## T′-phase lanthanum copper oxide, Ir substitutional on Cu, substitution level 1/5
DFT-r2SCAN results
remark: doubtful: the run may have ended in a false, metastable or unconverged electronic or spin state
density of electronic states g(E) within roughly 0.4 eV on either side of the Fermi level: 0.173 states/eV per atom
degree of spin polarisation around E_F: -58.69 %
total magnetization of the cell: 2.955 μ_B
maximum local spin moment: 1.086 μ_B

## Co3NiSi8 [P4/mmm]
r²SCAN+rVV10 results
density of electronic states g(E) within roughly 0.4 eV on either side of the Fermi level: 0.260 states/eV per atom

## MoPd12 [Im-3], neutral interstitial Mo, 26-atom supercell
HISS results
density of electronic states g(E) within roughly 0.4 eV on either side of the Fermi level: 0.539 states/eV per atom

## BaRh2B2 [I4/mmm], neutral Ba vacancy, 25-atom supercell
BLYP results
density of electronic states g(E) within roughly 0.4 eV on either side of the Fermi level: 0.308 states/eV per atom

## UNCl [P4/nmm]
OFR2 results
remark: doubtful
density of electronic states g(E) within roughly 0.4 eV on either side of the Fermi level: 1.002 states/eV per atom
degree of spin polarisation around E_F: 98.21 %

## La4SnAsS2 [P2/m], neutral H interstitial defect, 32-atom supercell
vdW-DF3-opt1 results
density of electronic states g(E) within roughly 0.4 eV on either side of the Fermi level: 0.336 states/eV per atom

## rutile vanadium(IV) oxide [P4_2/mnm], Co substitutional on vanadium, 25% Co-doped
PBEsol+SOC results
density of electronic states g(E) within roughly 0.4 eV on either side of the Fermi level: 0.519 states/eV per atom
total magnetization of the cell: 0.962 μ_B
maximum local spin moment: 0.420 μ_B
magnitude of the largest atomic orbital magnetic moment: 0.009 μ_B

## Hf3VC4 [Pm-3m], neutral vanadium vacancy, 32-atom supercell
DFT-PBEsol results
density of electronic states g(E) within roughly 0.4 eV on either side of the Fermi level: 0.279 states/eV per atom